Relaxed structures from a DFT study of a Si dangling bond (backed by one Ge, one O and one Si) near the interface of HfO2/SiO2 on Si0.5Ge0.5(001) strained to Si

They can include metastable forms and reference structures, such as a clean host or a free molecule. Learned potentials proposed many of the starting structures, and made any amorphous part.

A reaction's end (Ge40H6Hf33O131Si82), relaxed in r2SCAN:
292
Lattice="10.8885 0 0 0 10.8885 0 1.0953 -0.3708 38.3968" pbc="T T T"
O 2.844 2.705 0.004
O 8.249 8.143 0.045
Si 4.014 3.832 0.181
Si 3.887 9.336 0.16
Si 9.428 9.257 0.16
Si 1.572 1.72 0.268
Si 1.823 6.913 0.311
Si 7.188 6.95 0.337
Si 7.528 1.85 0.434
H 5.466 0.09 0.547
Si 9.135 3.647 0.457
Si 2.781 0.045 1.472
Si 5.641 2.733 1.544
Si 0.109 8.048 1.49
Ge 5.521 8.179 1.472
Si 8.446 0.038 1.58
Si 2.973 5.412 1.621
Ge 0.058 2.768 1.692
Si 8.274 5.41 1.702
Si 4.215 1.347 2.892
Ge 1.493 9.48 2.883
Ge 6.949 9.564 2.905
Ge 1.512 4.143 3.028
Ge 4.273 6.814 3.021
Si 9.692 6.766 2.996
Ge 9.722 1.295 3.123
Ge 6.895 4.074 3.076
Si 5.542 -0.008 4.333
Si 2.887 2.695 4.324
Si 8.311 8.158 4.311
Si 8.325 2.715 4.427
Si 0.128 5.461 4.436
Si 2.883 8.197 4.355
Ge 5.59 5.465 4.5
Ge 0.223 10.806 4.461
Ge 6.94 1.328 5.754
Ge 1.58 1.371 5.822
Ge 4.156 4.061 5.805
Si 9.683 4.07 5.812
Ge 1.537 6.823 5.769
Ge 7.015 6.852 5.842
Si 4.234 9.526 5.776
Ge 9.627 9.482 5.795
Si 2.921 -0.01 7.206
Si 8.316 0.006 7.179
Ge 5.587 2.711 7.188
Si 11.027 2.706 7.198
Si 8.356 5.431 7.209
Si 2.868 5.476 7.201
Ge 11.033 8.143 7.216
Si 5.573 8.178 7.203
Si 9.663 1.343 8.576
Ge 4.238 1.361 8.64
Ge 1.523 4.091 8.58
Ge 6.965 4.09 8.609
Si 4.238 6.794 8.592
Ge 1.532 9.536 8.61
Ge 6.987 9.524 8.591
Ge 9.665 6.786 8.656
Ge 5.65 0.01 10.044
Si 10.974 -0.032 9.972
Si 8.316 2.684 9.979
Si 2.919 2.793 10
Si 5.567 5.437 9.999
Si 2.913 8.155 9.982
Si 8.329 8.185 10.039
Ge 11.054 5.422 10.065
Ge 1.52 1.356 11.242
Ge 9.599 4.053 11.416
Ge 1.564 6.84 11.435
Ge 6.946 6.793 11.395
Ge 4.272 9.501 11.414
Ge 7.012 1.377 11.506
Si 4.273 4.103 11.454
Si 9.659 9.529 11.451
Si 2.899 0.074 12.65
Ge 11.025 2.628 12.713
Si 2.952 5.5 12.828
Si 8.279 5.455 12.823
Si 11.034 8.179 12.81
Si 8.316 -0.06 12.922
Si 5.601 2.736 12.883
Ge 5.645 8.16 12.914
Ge 1.531 4.063 14.022
Ge 1.595 9.599 14.049
Si 4.223 1.301 14.157
Si 9.673 6.809 14.167
Ge 9.726 1.276 14.265
Ge 6.945 4.11 14.322
Ge 4.187 6.866 14.385
Ge 7.011 9.511 14.481
Si 2.625 2.502 15.376
Si 10.88 5.214 15.352
Si 0.528 0.185 15.527
Si 8.686 2.97 15.5
Si 3.249 8.781 15.535
Si 5.035 10.43 15.519
Si 5.826 5.763 15.66
Si 8.244 7.823 15.772
O 1.55 1.396 15.93
O 9.798 4.102 15.958
O 7.039 6.771 16.085
H 0.744 5.866 16.446
O 3.096 3.294 16.718
O 8.159 2.207 16.843
H 5.272 0.025 16.911
O 11.199 10.271 16.944
O 2.489 8.679 17.015
O 5.116 5.413 17.081
O 8.941 8.052 17.253
Si 1.29 9.365 17.889
Si 7.877 2.723 18.35
Si 2.616 3.358 18.265
O 6.5 3.569 18.26
O 10.05 5.894 18.329
O 1.093 3.962 18.374
Si 5.323 4.652 18.479
Si 9.805 7.485 18.516
O 11.24 8.23 18.556
O 9.26 3.452 18.827
O 2.7 1.872 18.875
O 3.838 4.188 18.97
Si 10.536 4.476 18.97
O 1.974 10.242 19.065
O 7.47 1.502 19.3
O 5.942 5.591 19.645
Si 2.097 0.76 19.863
O 9.024 7.741 19.947
O 0.604 1.3 20.232
O 6.703 10.076 20.318
O 10.775 4.722 20.54
Si 7.567 0.551 20.588
O 9.165 0.268 20.764
Si 6.426 5.197 21.144
O 2.972 0.599 21.207
Si 10.422 1.046 21.39
O 7.875 4.542 21.394
Si 9.24 7.999 21.541
Hf 6.042 8.807 21.651
O 5.334 4.157 21.782
O 6.43 6.67 21.848
O 10.419 8.954 21.893
O 7.119 1.218 21.982
O 3.304 5.766 21.996
O 10.065 2.427 22.237
Hf 9.763 4.475 22.151
O 4.188 8.242 22.208
O 9.367 6.589 22.397
O 7.908 8.582 22.382
O 2.896 3.153 22.506
Si 3.936 4.374 22.53
O 1.593 7.699 22.483
O 11.069 0.285 22.67
Si 3.059 7.193 22.7
O 5.432 10.29 22.911
Hf 3.195 1.043 23.12
Hf 0.733 9.241 23.446
O 11.337 4.822 23.471
O 2.624 9.965 23.617
Hf 7.633 6.651 23.662
Hf 6.623 0.86 23.87
O 4.949 1.971 23.918
O 1.632 1.818 24.061
O 6.517 5.023 24.148
O 3.885 4.612 24.186
Hf 10.477 1.547 24.292
O 8.452 1.992 24.34
O 8.906 4.878 24.277
O 3.394 7.22 24.376
O 5.927 7.632 24.365
Hf 1.889 3.835 24.5
Hf 4.481 9.206 24.458
O 11.509 7.84 24.988
Hf 10.479 6.043 25.059
O 8.781 7.468 25.113
O 10.682 10.609 25.066
O 6.267 10.158 25.225
Hf 7.549 3.62 25.339
Hf 5.088 5.938 25.312
O 3.763 0.345 25.387
O 11.047 3.083 25.588
O 1.429 5.491 25.791
O 6.627 1.683 25.88
Hf 4.59 2.211 26.052
O 2.763 3.019 26.227
O 5.635 4.025 26.261
Hf 2.202 7.329 26.336
O 3.764 8.782 26.361
O 6.749 6.287 26.649
O 3.808 6.038 26.835
O 9.841 6.01 26.934
O 8.651 9.783 26.853
Hf 6.866 -0.232 27.089
Hf 8.35 7.599 27.11
Hf 10.572 10.428 27.119
O 1.506 0.784 27.178
O 8.047 3.772 27.23
O 1.333 9.13 27.199
Hf 3.071 10.483 27.235
O 9.976 1.461 27.362
Hf 0.993 2.726 27.486
O 4.741 0.9 27.683
O 6.545 8.827 27.889
Hf 6.561 4.93 28.218
O 10.026 7.961 28.346
O 1.989 6.913 28.397
O 7.318 1.145 28.523
O 10.444 3.927 28.522
O 2.295 3.811 28.645
Hf 8.929 2.51 28.699
O 4.956 3.68 28.785
Hf 3.431 5.491 28.818
O 8.076 6.186 28.871
Hf 10.01 5.87 29.076
O 5.278 6.403 29.173
O 2.829 9.725 29.199
O 10.676 10.347 29.206
Hf 0.887 8.524 29.309
Hf 5.653 1.895 29.536
O 0.991 1.881 29.67
O 7.352 3.483 29.728
Hf 5.821 8.34 29.72
O 5.463 10.49 29.993
O 3.785 1.515 30.226
O 11.121 6.955 30.444
Hf 2.421 2.986 30.521
O 9.343 1.904 30.592
O 2.969 5.139 30.709
O 7.438 8.212 30.697
Hf 10.96 0.508 30.909
Hf 3.66 10.372 30.853
O 9.592 4.696 31.039
O 4.461 8.477 31.23
O 0.981 9.373 31.218
O 5.9 2.529 31.568
Hf 7.986 3.261 31.715
O 2.007 0.861 31.928
O 1.111 3.71 31.957
Si 10.633 4.529 32.253
Si 7.766 8.417 32.266
O 3.55 3.393 32.4
O 7.131 4.946 32.392
O 9.225 7.853 32.534
Hf 11.216 7.893 32.48
O 9.934 0.105 32.59
O 2.449 7.236 32.624
O 7.516 9.964 32.635
Si 4.883 2.617 32.847
Hf 2.566 5.199 32.781
O 7.856 1.716 32.93
O 11.294 5.831 32.936
O 3.273 9.845 33.041
O 6.553 7.605 33.083
Si 8.462 0.261 33.237
O 4.315 1.13 33.211
Si 2.804 0.485 33.32
O 9.812 3.604 33.342
O 4.782 5.956 33.26
Hf 4.122 7.961 33.288
Si 6.433 5.95 33.412
O 5.482 3.332 34.186
O 11.233 8.755 34.267
O 1.966 0.783 34.629
O 2.511 5.221 34.74
O 7.246 5.85 34.822
O 8.325 0.099 34.86
Si 10.038 3.463 35.007
O 3.541 7.61 35.205
O 11.553 2.897 35.362
O 8.812 2.572 35.515
O 9.728 4.95 35.538
O 9.314 7.481 35.578
O 3.526 2.538 35.651
Si 5.152 2.806 35.716
Si 10.807 8.161 35.701
Si 1.992 1.963 35.753
Si 8.555 6.063 35.776
Si 2.51 6.45 35.787
Si 7.872 1.288 35.856
O 6.258 1.598 35.855
O 11.901 7.018 36.035
H 4.793 8.782 36.417
O 5.45 3.8 36.977
O 10.853 9.21 36.97
O 5.359 9.327 36.99
O 1.868 1.267 37.209
O 2.843 5.809 37.248
O 8.297 0.864 37.342
O 7.949 5.919 37.275
H 10.7 3.69 37.515
H 6.776 -0.355 38.232
O 3.807 7.859 38.366

A reaction's end (Ge40H6Hf33O131Si82), relaxed in r2SCAN:
292
Lattice="10.8885 0 0 0 10.8885 0 1.0953 -0.3708 38.3968" pbc="T T T"
O 2.835 2.728 0.013
O 8.291 8.116 0.059
Si 9.45 9.254 0.144
Si 4.023 3.842 0.165
Si 1.94 7.025 0.248
Si 1.575 1.729 0.272
Si 7.197 6.953 0.346
Si 4.002 9.404 0.264
Si 7.477 1.799 0.44
Si 9.106 3.608 0.446
Si 0.185 8.091 1.449
Si 2.806 0.081 1.506
Ge 5.592 8.205 1.545
Si 8.467 0.029 1.576
Si 5.632 2.735 1.551
Si 3.011 5.47 1.581
Ge 0.059 2.784 1.685
Si 8.29 5.399 1.687
Si 4.239 1.366 2.918
Si 9.743 6.776 2.947
Ge 1.52 9.499 2.897
Ge 1.538 4.182 2.988
Ge 4.297 6.822 3.038
Ge 7.003 9.592 2.951
Ge 9.736 1.306 3.117
Ge 6.912 4.077 3.073
Si 2.901 2.73 4.314
Si 8.368 8.158 4.305
Si 5.569 0.011 4.353
Si 8.342 2.723 4.427
Si 0.155 5.478 4.417
Si 2.906 8.21 4.366
Ge 5.618 5.471 4.507
Ge 0.24 10.827 4.463
Ge 6.963 1.346 5.769
Ge 1.6 1.398 5.815
Ge 4.174 4.076 5.809
Si 9.707 4.085 5.799
Ge 1.554 6.834 5.769
Ge 7.051 6.864 5.834
Si 4.258 9.539 5.784
Ge 9.659 9.49 5.801
Si 2.94 0.009 7.202
Si 8.339 0.014 7.182
Ge 5.603 2.727 7.195
Si 11.044 2.722 7.195
Si 8.382 5.44 7.206
Si 2.886 5.49 7.204
Si 5.602 8.188 7.2
Ge 11.059 8.153 7.224
Ge 4.255 1.373 8.643
Si 9.684 1.355 8.576
Ge 1.541 4.103 8.581
Ge 6.986 4.105 8.61
Si 4.261 6.807 8.59
Ge 7.008 9.534 8.594
Ge 1.555 9.552 8.611
Ge 9.685 6.796 8.658
Ge 5.667 0.019 10.045
Si 10.993 -0.02 9.973
Si 8.333 2.693 9.979
Si 2.934 2.803 10.002
Si 5.586 5.448 10.001
Si 2.935 8.168 9.982
Si 8.346 8.193 10.042
Ge 11.07 5.431 10.068
Ge 1.536 1.367 11.245
Ge 9.614 4.062 11.418
Ge 6.962 6.802 11.399
Ge 1.582 6.85 11.433
Ge 4.29 9.511 11.417
Ge 7.027 1.387 11.507
Si 4.289 4.113 11.455
Si 9.676 9.538 11.452
Si 2.915 0.083 12.652
Ge 11.038 2.636 12.715
Si 2.966 5.509 12.828
Si 8.292 5.462 12.827
Si 11.048 8.186 12.81
Si 8.329 -0.053 12.922
Si 5.615 2.744 12.885
Ge 5.659 8.168 12.917
Ge 1.544 4.072 14.023
Ge 1.608 9.606 14.047
Si 4.235 1.31 14.161
Si 9.686 6.817 14.169
Ge 9.737 1.283 14.265
Ge 6.957 4.117 14.324
Ge 4.198 6.874 14.385
Ge 7.024 9.52 14.483
Si 2.633 2.508 15.378
Si 10.892 5.219 15.357
Si 0.537 0.188 15.526
Si 8.696 2.974 15.503
Si 3.258 8.787 15.538
Si 5.046 10.437 15.523
Si 5.833 5.768 15.663
Si 8.254 7.828 15.774
O 1.559 1.399 15.926
O 9.809 4.105 15.956
O 7.047 6.777 16.081
H 0.756 5.869 16.451
O 3.096 3.3 16.721
O 8.168 2.206 16.842
H 5.285 0.031 16.914
O 11.204 10.271 16.938
O 2.492 8.681 17.013
O 5.119 5.422 17.081
O 8.947 8.056 17.253
Si 1.292 9.366 17.888
O 6.501 3.57 18.243
Si 7.876 2.723 18.348
Si 2.615 3.36 18.269
O 10.053 5.895 18.327
O 1.092 3.964 18.378
Si 5.325 4.652 18.478
Si 9.808 7.485 18.519
O 11.242 8.231 18.555
O 9.257 3.454 18.825
O 2.699 1.874 18.876
O 3.839 4.19 18.968
Si 10.534 4.478 18.975
O 1.976 10.245 19.06
O 7.461 1.504 19.298
O 5.945 5.584 19.646
Si 2.095 0.761 19.864
O 9.02 7.737 19.945
O 0.6 1.299 20.23
O 6.7 10.071 20.31
O 10.767 4.723 20.545
Si 7.562 0.547 20.583
O 9.162 0.268 20.753
Si 6.417 5.19 21.149
O 2.969 0.595 21.206
Si 10.417 1.042 21.387
O 7.865 4.533 21.396
Si 9.229 7.993 21.541
Hf 6.034 8.804 21.646
O 5.322 4.151 21.783
O 6.421 6.664 21.85
O 10.408 8.95 21.889
O 7.114 1.211 21.977
O 3.294 5.757 21.993
O 10.056 2.423 22.234
Hf 9.752 4.471 22.157
O 4.181 8.233 22.206
O 9.352 6.584 22.397
O 7.897 8.579 22.38
O 2.881 3.146 22.505
Si 3.924 4.366 22.532
O 1.585 7.694 22.474
O 11.062 0.28 22.665
Si 3.049 7.185 22.696
O 5.424 10.283 22.903
Hf 3.18 1.037 23.124
Hf 0.722 9.231 23.443
O 11.325 4.819 23.473
O 2.611 9.956 23.611
Hf 7.621 6.646 23.667
Hf 6.611 0.856 23.866
O 4.935 1.965 23.91
O 1.617 1.812 24.062
O 3.873 4.604 24.187
O 6.507 5.016 24.152
Hf 10.463 1.542 24.291
O 8.438 1.989 24.337
O 8.894 4.87 24.277
O 3.383 7.209 24.37
O 5.916 7.623 24.37
Hf 1.874 3.829 24.504
Hf 4.47 9.198 24.451
O 11.493 7.826 24.98
Hf 10.462 6.031 25.07
O 8.765 7.455 25.124
O 10.66 10.599 25.056
O 6.255 10.153 25.215
Hf 7.534 3.612 25.345
Hf 5.076 5.929 25.316
O 3.749 0.339 25.375
O 11.03 3.078 25.587
O 1.415 5.482 25.795
O 6.612 1.678 25.874
Hf 4.574 2.207 26.045
O 2.747 3.011 26.229
O 5.618 4.015 26.261
Hf 2.192 7.32 26.332
O 3.746 8.777 26.348
O 6.733 6.274 26.662
O 3.798 6.031 26.836
O 9.82 5.993 26.943
O 8.632 9.761 26.86
Hf 6.85 -0.246 27.083
Hf 8.332 7.583 27.123
Hf 10.553 10.421 27.11
O 1.486 0.776 27.172
O 8.023 3.762 27.238
O 1.312 9.122 27.185
Hf 3.053 10.476 27.226
O 9.949 1.453 27.349
Hf 0.974 2.718 27.492
O 4.715 0.898 27.674
O 6.498 8.827 27.881
Hf 6.542 4.924 28.237
O 1.982 6.907 28.384
O 10.008 7.938 28.354
O 7.292 1.132 28.517
O 10.416 3.914 28.532
O 2.27 3.804 28.647
Hf 8.902 2.496 28.693
O 4.935 3.682 28.798
Hf 3.419 5.48 28.823
O 8.061 6.17 28.892
Hf 9.997 5.856 29.091
O 5.262 6.411 29.192
O 2.831 9.693 29.178
O 10.655 10.335 29.188
Hf 0.875 8.51 29.292
Hf 5.618 1.868 29.534
O 0.954 1.875 29.655
O 7.33 3.463 29.736
Hf 5.802 8.363 29.733
O 5.427 10.504 29.987
O 3.743 1.507 30.222
O 11.14 6.935 30.435
Hf 2.383 2.984 30.531
O 9.309 1.869 30.591
O 7.488 8.326 30.611
O 2.933 5.134 30.704
Hf 10.93 0.498 30.89
Hf 3.61 10.362 30.852
O 9.567 4.672 31.071
O 0.986 9.385 31.184
O 4.487 8.518 31.283
O 5.889 2.455 31.571
Hf 7.97 3.214 31.716
O 1.935 0.916 31.918
O 1.094 3.712 31.976
Si 7.816 8.382 32.19
Si 10.616 4.523 32.285
O 3.557 3.409 32.376
O 7.076 4.849 32.42
O 9.278 7.845 32.448
Hf 11.277 7.891 32.468
O 9.927 0.07 32.601
O 2.445 7.244 32.62
O 7.513 9.892 32.714
Si 4.852 2.583 32.83
Hf 2.568 5.231 32.783
O 6.63 7.507 32.932
O 7.852 1.674 32.956
O 11.274 5.832 32.95
O 3.113 9.838 32.977
O 4.248 1.106 33.192
Si 8.464 0.224 33.254
Si 2.723 0.482 33.299
O 4.763 5.993 33.304
O 9.796 3.588 33.378
Si 6.414 5.924 33.389
Hf 4.14 8.028 33.377
O 5.454 3.287 34.176
O 11.21 8.721 34.274
H 6.303 9.695 34.369
O 1.916 0.786 34.629
O 5.442 9.336 34.646
O 2.447 5.165 34.749
O 7.196 5.85 34.823
O 8.26 0.049 34.884
Si 9.999 3.44 35.038
O 3.375 7.599 35.181
O 11.514 2.884 35.408
O 8.799 2.508 35.563
O 9.648 4.916 35.577
O 9.248 7.478 35.568
H 5.361 9.393 35.609
O 3.496 2.523 35.662
Si 5.12 2.781 35.702
Si 10.76 8.123 35.692
O 6.203 1.543 35.843
Si 1.96 1.951 35.762
Si 8.496 6.057 35.781
Si 2.416 6.416 35.769
Si 7.823 1.249 35.881
O 11.789 6.931 36.056
O 10.831 9.196 36.948
O 5.459 3.773 36.957
O 1.871 1.243 37.219
O 2.838 5.853 37.242
O 7.89 5.958 37.288
O 8.155 0.784 37.382
H 5.697 9.589 37.403
H 10.672 3.654 37.509
O 3.99 7.917 38.212

A reaction's end (Ge40H6Hf33O131Si82), relaxed in r2SCAN:
292
Lattice="10.8885 0 0 0 10.8885 0 1.0953 -0.3708 38.3968" pbc="T T T"
O 2.759 2.806 0.039
O 8.267 8.121 0.042
Si 4.007 3.846 0.189
Si 9.431 9.25 0.157
Si 3.911 9.335 0.181
Si 1.557 1.736 0.275
Si 1.835 6.922 0.31
Si 7.186 6.947 0.336
Si 7.479 1.808 0.431
Si 9.099 3.612 0.455
Si 2.785 0.052 1.468
Si 0.115 8.052 1.488
Ge 5.548 8.199 1.487
Si 8.437 0.025 1.577
Si 5.624 2.729 1.561
Si 2.981 5.43 1.63
Ge 10.918 2.76 1.699
Si 8.263 5.395 1.694
Si 4.209 1.342 2.905
Ge 1.491 9.491 2.883
Ge 6.958 9.571 2.927
Ge 1.506 4.144 3.017
Ge 4.273 6.835 3.027
Si 9.689 6.759 2.984
Ge 9.7 1.292 3.129
Ge 6.885 4.074 3.082
Si 5.539 -0.005 4.344
Si 2.876 2.696 4.323
Si 8.316 8.15 4.314
Si 8.313 2.717 4.435
Si 0.126 5.46 4.431
Si 2.878 8.211 4.36
Ge 5.583 5.473 4.502
Ge 0.212 10.809 4.462
Ge 6.933 1.332 5.765
Ge 1.571 1.374 5.822
Ge 4.147 4.064 5.803
Si 9.679 4.072 5.812
Ge 1.532 6.826 5.766
Ge 7.012 6.853 5.846
Si 4.23 9.53 5.785
Ge 9.625 9.479 5.799
Si 2.915 -0.005 7.209
Si 8.312 0.005 7.182
Ge 5.578 2.717 7.191
Si 11.021 2.708 7.201
Si 8.354 5.431 7.211
Si 2.862 5.479 7.201
Ge 11.032 8.143 7.22
Si 5.57 8.18 7.206
Si 9.659 1.344 8.578
Ge 4.231 1.365 8.643
Ge 1.518 4.094 8.581
Ge 6.96 4.092 8.612
Si 4.233 6.795 8.593
Ge 1.528 9.538 8.613
Ge 6.983 9.525 8.595
Ge 9.661 6.788 8.659
Ge 5.645 0.014 10.046
Si 10.97 -0.03 9.974
Si 8.311 2.685 9.98
Si 2.913 2.797 10.003
Si 5.563 5.439 10.002
Si 2.91 8.157 9.984
Si 8.325 8.187 10.042
Ge 11.049 5.424 10.068
Ge 1.516 1.359 11.244
Ge 9.594 4.054 11.418
Ge 1.561 6.842 11.436
Ge 6.941 6.795 11.397
Ge 4.268 9.503 11.415
Ge 7.007 1.379 11.508
Si 4.269 4.106 11.456
Si 9.655 9.531 11.453
Si 2.895 0.076 12.651
Ge 11.02 2.63 12.715
Si 2.949 5.503 12.829
Si 8.274 5.457 12.825
Si 11.03 8.182 12.811
Si 8.312 -0.058 12.924
Si 5.597 2.739 12.885
Ge 5.641 8.163 12.916
Ge 1.528 4.065 14.023
Ge 1.591 9.601 14.05
Si 4.219 1.303 14.158
Si 9.669 6.811 14.168
Ge 9.722 1.278 14.267
Ge 6.941 4.112 14.323
Ge 4.183 6.868 14.386
Ge 7.008 9.514 14.483
Si 2.621 2.504 15.377
Si 10.877 5.216 15.353
Si 0.525 0.187 15.53
Si 8.682 2.973 15.501
Si 3.246 8.783 15.536
Si 5.032 10.432 15.521
Si 5.823 5.765 15.661
Si 8.241 7.825 15.773
O 1.547 1.399 15.932
O 9.794 4.104 15.959
O 7.036 6.773 16.086
H 0.741 5.868 16.446
O 3.095 3.296 16.719
O 8.156 2.209 16.843
H 5.268 0.027 16.913
O 11.196 10.273 16.946
O 2.485 8.68 17.016
O 5.114 5.415 17.082
O 8.939 8.054 17.253
Si 1.287 9.367 17.89
Si 2.615 3.359 18.265
O 6.498 3.571 18.262
O 10.049 5.895 18.329
Si 7.875 2.725 18.35
O 1.092 3.962 18.374
Si 5.321 4.654 18.48
Si 9.803 7.486 18.516
O 11.238 8.231 18.557
O 9.259 3.453 18.828
O 2.701 1.873 18.875
O 3.836 4.19 18.971
Si 10.535 4.477 18.969
O 1.973 10.242 19.065
O 7.468 1.502 19.299
O 5.941 5.593 19.646
Si 2.097 0.761 19.862
O 9.022 7.741 19.948
O 0.605 1.302 20.232
O 6.705 10.075 20.316
O 10.775 4.723 20.54
Si 7.568 0.551 20.586
O 9.167 0.269 20.761
Si 6.426 5.198 21.143
O 2.973 0.599 21.206
Si 10.422 1.047 21.388
O 7.876 4.543 21.392
Si 9.239 7.999 21.54
Hf 6.044 8.808 21.649
O 5.335 4.157 21.782
O 6.431 6.67 21.848
O 10.42 8.954 21.89
O 7.121 1.217 21.98
O 3.306 5.766 21.994
O 10.065 2.428 22.236
Hf 9.763 4.476 22.15
O 4.19 8.242 22.207
O 9.367 6.589 22.397
O 7.908 8.583 22.382
O 2.897 3.154 22.506
Si 3.938 4.374 22.529
O 1.594 7.699 22.48
O 11.068 0.285 22.668
Si 3.06 7.193 22.698
O 5.433 10.291 22.908
Hf 3.196 1.043 23.119
Hf 0.733 9.24 23.443
O 11.337 4.823 23.469
O 2.624 9.965 23.615
Hf 7.634 6.651 23.662
Hf 6.624 0.86 23.868
O 4.951 1.972 23.915
O 1.631 1.818 24.058
O 6.518 5.022 24.147
O 3.887 4.613 24.185
Hf 10.478 1.547 24.29
O 8.453 1.992 24.338
O 8.907 4.878 24.276
O 3.394 7.22 24.373
O 5.928 7.631 24.365
Hf 1.89 3.835 24.497
Hf 4.482 9.206 24.455
O 11.509 7.84 24.984
Hf 10.479 6.042 25.058
O 8.782 7.467 25.113
O 10.682 10.608 25.063
O 6.268 10.158 25.222
Hf 7.55 3.62 25.338
Hf 5.09 5.938 25.311
O 3.764 0.345 25.381
O 11.047 3.084 25.585
O 1.43 5.491 25.789
O 6.628 1.683 25.877
Hf 4.591 2.212 26.048
O 2.764 3.019 26.224
O 5.636 4.024 26.26
Hf 2.203 7.329 26.332
O 3.765 8.782 26.357
O 6.751 6.285 26.648
O 3.809 6.039 26.832
O 9.842 6.009 26.934
O 8.652 9.782 26.851
Hf 6.868 -0.233 27.086
Hf 8.351 7.598 27.11
Hf 10.573 10.428 27.115
O 1.506 0.785 27.173
O 8.048 3.771 27.229
O 1.333 9.13 27.194
Hf 3.071 10.484 27.23
O 9.977 1.461 27.358
Hf 0.994 2.726 27.483
O 4.742 0.9 27.679
O 6.545 8.828 27.885
Hf 6.563 4.929 28.218
O 10.027 7.96 28.345
O 1.99 6.914 28.393
O 7.319 1.144 28.52
O 10.445 3.926 28.522
O 2.297 3.812 28.64
Hf 8.93 2.509 28.697
O 4.958 3.682 28.788
Hf 3.432 5.492 28.815
O 8.078 6.184 28.871
Hf 10.012 5.869 29.077
O 5.279 6.404 29.17
O 2.83 9.726 29.191
O 10.679 10.345 29.202
Hf 0.89 8.523 29.304
Hf 5.654 1.894 29.534
O 0.993 1.882 29.665
O 7.355 3.482 29.727
Hf 5.82 8.341 29.715
O 5.463 10.493 29.989
O 3.786 1.517 30.222
O 11.123 6.955 30.443
Hf 2.421 2.99 30.516
O 9.346 1.901 30.59
O 2.96 5.147 30.703
O 7.437 8.21 30.691
Hf 3.657 10.373 30.846
Hf 10.965 0.507 30.902
O 9.596 4.69 31.047
O 4.459 8.478 31.223
O 0.991 9.373 31.213
O 5.908 2.525 31.566
Hf 7.992 3.258 31.714
O 2.011 0.863 31.925
O 1.114 3.708 31.96
Si 10.637 4.526 32.263
Si 7.767 8.418 32.259
O 3.556 3.401 32.381
O 7.135 4.946 32.385
O 9.227 7.856 32.527
Hf 11.218 7.894 32.476
O 9.941 0.096 32.58
O 2.45 7.241 32.623
O 7.518 9.967 32.623
Si 4.885 2.628 32.839
Hf 2.569 5.203 32.777
O 7.871 1.716 32.938
O 11.297 5.831 32.938
O 3.285 9.854 33.036
O 6.557 7.606 33.079
Si 8.472 0.255 33.23
O 4.317 1.145 33.215
O 4.784 5.962 33.245
Si 2.811 0.492 33.317
Hf 4.126 7.965 33.282
O 9.82 3.601 33.357
Si 6.434 5.949 33.404
O 5.47 3.368 34.171
O 11.232 8.754 34.264
O 1.971 0.787 34.626
O 2.526 5.223 34.738
O 7.245 5.847 34.816
O 8.35 0.075 34.852
Si 10.052 3.453 35.02
O 3.553 7.613 35.2
O 11.578 2.909 35.365
O 8.861 2.527 35.546
O 9.715 4.934 35.554
O 9.319 7.469 35.573
O 3.545 2.526 35.654
Si 5.168 2.808 35.693
Si 10.81 8.155 35.697
Si 7.885 1.259 35.846
O 6.281 1.601 35.755
Si 2.006 1.963 35.754
Si 8.55 6.058 35.777
Si 2.522 6.454 35.782
O 11.91 7.017 36.026
H 4.907 8.76 36.432
O 5.477 3.762 36.982
O 10.852 9.204 36.967
O 5.45 9.305 37.025
O 1.875 1.262 37.207
O 2.857 5.821 37.246
O 7.932 5.928 37.272
O 8.21 0.815 37.352
H 10.676 3.65 37.516
H 5.747 0.502 37.647
H 5.741 0.764 38.341
O 3.838 7.858 38.37
